Simulation summary

Formula & System & Functional & Remark & Result \\
\hline
gas-phase reaction TiMe(OMe)3 → Ti(OMe)3 + Me & - & a collision-limit estimate on ωB97M(2)//PBE0-D3(BJ) & not checked against measurements & log10 k∞ (s⁻¹), upper bound, 200 °C -6.7; log10 k∞ (s⁻¹), upper bound, 300 °C -2.0; log10 k∞ (s⁻¹), upper bound, 400 °C 1.2 \\
β-PbF2(111) surface & reaction Pb(CH3)* + F* → Pb vacancy + PbF(CH3)(g) at a top Pb atom (originally bonded to 7 F), 1.35 nm² cell & rev-vdW-DF2//r²SCAN+rVV10 & not checked against measurements; the vacancy's form may be peculiar to r2SCAN+rVV10 & ΔE_des of the etch product 1.81 eV \\
bilayer α-In2Se3 with AcBbA BcCaB stacking (tetrahedral sides facing each other) & under a vertical pressure of 2 GPa, sites lettered from the bottom, anions in capitals & DFT (LDA) & not checked against measurements; a layer's own planes slip at some shifts, so it may keep its form only by symmetry & interlayer gap Δz between the interfacial atomic planes 2.637 angstrom; potential step (top vacuum minus bottom vacuum) -20.5 mV; interlayer shear mode of rigid layers 18.7 1/cm; interlayer breathing mode frequency in the rigid-layer approximation 32.5 1/cm; average electrostatic potential at the top-layer atoms relative to the bottom-layer atoms -21.8 mV \\
the gas-phase dissociative ionization e⁻ + InH2(NEt2) → InH2⁺ + NEt2 + 2 e⁻ & - & r²SCAN-D4//ωB97X-D3(BJ) & not checked against measurements & thermochemical threshold at 0 K 9.21 eV \\
bare monoclinic-phase ZrO2 (-111) substrate & N atom (bonded to 2 C and Hf, and to Zr of the surface; one of 2 alike) of intact adsorbed Hf(NEtMe)4, coverage 0.75 per nm² & HSE06 ΔSCF on r²SCAN+rVV10 geometries & not checked against measurements & binding-energy offset of the N 1s photoemission line from that of N bonded to one Hf and 2 C in Hf(NMeEt)4 gas -0.19 eV \\
RuCp2 adsorbed on bare AlN(10-10) & coverage 1.08 per nm², intact & r²SCAN+rVV10 & partly dissociated, with a bond stretched by over 18% & minimum Ru-Al distance between adsorbate Ru and surface Al 2.66 angstrom; minimum C-Al distance between adsorbate C and surface Al 2.31 angstrom; minimum Ru-N distance between adsorbate Ru and surface N 2.30 angstrom; largest Ru-C bond length change upon adsorption 2.220 angstrom; largest change in C–C bond distance upon adsorption -0.030 angstrom; largest C-H bond length change upon adsorption 0.024 angstrom \\
gas-phase reaction GeFCl3 → GeCl3 + F & - & a collision-limit estimate on CCSD(T)//PBE0-D3(BJ) & not checked against measurements & log10 k∞ (s⁻¹), upper bound, 200 °C -38.0; log10 k∞ (s⁻¹), upper bound, 300 °C -28.3; log10 k∞ (s⁻¹), upper bound, 400 °C -21.5 \\
elementary step AlBrCl3* → AlBrCl2* + Cl* on the Al-terminated (110) surface of γ-TiAl & - & r²SCAN+rVV10//rev-vdW-DF2 & this method puts whole depositions too far uphill; the slab's lower magnetic state isn't used & reaction energy with each species adsorbed separately -0.27 eV \\